How well do first-principles methods describe HoFe2B2 (I4/mmm)?

Lattice constant c. Calculations give 9.195 Å with GGA-PBEsol. Experiment gives 9.425 Å (ThCr2Si2 type, 298 K).

Lattice constant a. Calculations give 3.554 Å with GGA-PBEsol. In the lab it is 3.527 Å (ThCr2Si2 type, 298 K).